Calculated properties

At the ωB97M-V//ωB97X-D3(BJ) level, gaseous Cr(CO)5 (name: pentacarbonylchromium) shows a Cr(3d) character of the hole left by vertical ionisation of 73 %, an O(2p) character of the hole left by vertical ionisation of 16 %, a C(2p) character of the hole left by vertical ionisation of 10 % and a root-mean-square (RMS) radius of the orbital from which the electron is removed in vertical ionization of 1.6 Å.
According to ωB97M-V//ωB97X-D3(BJ), gaseous CrCl2 (name: chromium dichloride) has a Cr(3d) character of the hole left by vertical ionisation of 62 %, a Cr(4s) character of the hole left by vertical ionisation of 17 %, a Cl(3p) character of the hole left by vertical ionisation of 16 % and a root-mean-square (RMS) radius of the orbital from which the electron is removed in vertical ionization of 1.3 Å.
At the ωB97M-V//ωB97X-D3(BJ) level, gaseous CrCp2 (name: bis(cyclopentadienyl)chromium) shows a Cr(3d) character of the hole left by vertical ionisation of 82 %, a C(2p) character of the hole left by vertical ionisation of 17 % and a root-mean-square (RMS) radius of the orbital from which the electron is removed in vertical ionization of 1.4 Å.
According to ωB97M-V//ωB97X-D3(BJ), gaseous CrCp (name: (cyclopentadienyl)chromium) has a Cr(3d) character of the hole left by vertical ionisation of 55 %, a C(2p) character of the hole left by vertical ionisation of 42 % and a root-mean-square (RMS) radius of the orbital from which the electron is removed in vertical ionization of 1.7 Å.